First-principles data

Q: What does r2SCAN ΔSCF on r2SCAN+rVV10 geometries give for a surface Ta atom (bonded to 3 N, and to 2 O and Cl of the adsorbate; level with the adsorbate-free surface's top heavy atom) beside reacted MoO2Cl2 (split into ClMo (on Ta), 2 × O (on Ta) and Cl (on Ta)) on bare θ-TaN(0001), ending in Ta (adsorbed at a surface density of 1.12 × 10¹⁴ per cm²) (remark: its lab check passed, but had no case like this; the surface is metastable, as it has a lower form; other products may be lower)?
A: The ΔEB(Ta 4f7/2) relative to the substrate line is -0.05 eV, the initial-state Ta 4f7/2 chemical shift referenced to the substrate signal is 0.19 eV and the ΔBE_final(Ta 4f7/2) vs. substrate peak is -0.24 eV.